DFT results

MoW [P4/nmm], 4 + 4 superlattice by DFT (PBEsol) → density of states within about 0.4 eV of the Fermi level 0.585 states/eV per atom, Poisson's ratio (Hill average) 0.305, longitudinal speed of sound in a polycrystal 5.678 km/s, transverse speed of sound in a polycrystal 3.006 km/s, elastic Debye temperature 401.2 K
Hf4C2TeSe [R3m], 1 + 1 superlattice by HSE06 hybrid DFT → density of states within about 0.4 eV of the Fermi level 0.130 states/eV per atom
Hf2Fe7 [C2/m] by DFT (PBEsol) → density of states within about 0.4 eV of the Fermi level 1.042 states/eV per atom, spin polarisation near the Fermi level -19.47 %, largest spin moment on one atom 2.111 μB
Cr2TiTe2Se2 [P2_1/m], 2 + 2 superlattice by vdW-DF2 → density of states within about 0.4 eV of the Fermi level 0.550 states/eV per atom, spin polarisation near the Fermi level 40.32 %, largest spin moment on one atom 3.267 μB
Mn2Mo2Fe [P4/m], 1 + 1 superlattice by rMS-RPBEl → density of states within about 0.4 eV of the Fermi level 0.883 states/eV per atom, spin polarisation near the Fermi level 27.22 %, largest spin moment on one atom 2.787 μB
SrNiCuAu [Pc], 2 + 2 superlattice by DFT (PBEsol) (remark: doubtful: the average over energy may be far from the value at the Fermi level itself, and can even change the other way) → density of states within about 0.4 eV of the Fermi level 0.556 states/eV per atom
Hf4InGaC2 [R-3m], 2 + 2 superlattice by r2SCAN meta-GGA → density of states within about 0.4 eV of the Fermi level 0.272 states/eV per atom
InAu3Sb [Pmmn] by DFT (PBEsol) → density of states within about 0.4 eV of the Fermi level 0.374 states/eV per atom
IrRuO4 [P2_1], 2 + 2 superlattice by MS-PBEl → density of states within about 0.4 eV of the Fermi level 0.535 states/eV per atom
CuAgAlFeS4 [P2], 2 + 2 superlattice by DFT-LDA (remark: not the ground state) → density of states within about 0.4 eV of the Fermi level 0.504 states/eV per atom, spin polarisation near the Fermi level -12.16 %, largest spin moment on one atom 3.087 μB
MoPtPd [Imm2] by r2SCAN meta-GGA → density of states within about 0.4 eV of the Fermi level 0.608 states/eV per atom
Zr2PtCo3Si4 [P-4m2] by DFT (PBEsol) → density of states within about 0.4 eV of the Fermi level 0.503 states/eV per atom